CoRhIn4 (Pmmm) ((1+1) SL) was studied in SevenNet-0 (machine-learned potential), where its enthalpy of formation equals -0.2 eV/atom.